1. Cs4PdNiSb4 in C2/m: HSE06 computed bandgap energy 1.21 eV
2. ZnCdSn2O6 in R3: HSE06 computed bandgap energy 2.98 eV
3. SnGeSeTe in Pm, -0.8% uniaxial strain along [010]: rev-vdW-DF2 computed bandgap energy 0.26 eV
4. In2PAs in P-4m2: revPBE+D3(BJ) computed bandgap energy 0.18 eV
5. SrHfO3 in Pm-3m, on the lattice of SrTiO3: LDA+U computed bandgap energy 3.71 eV [experimental value: unstrained SrHfO3 (cubic perovskite, Pm-3m): band gap 6.1 eV]
6. In5GaAs6 in Cm, [001], [010] shear strain component = +4.5%: HSEsol (remark: doubtful: the gap is so narrow that the bands may be crossed or inverted) computed bandgap energy 0.10 eV
7. GeSi5N8 in Pm: PBE0 computed bandgap energy 6.18 eV
8. Hf3SnO8 in P2/m, pressure: 3 GPa: PBE0@PBE computed bandgap energy 5.60 eV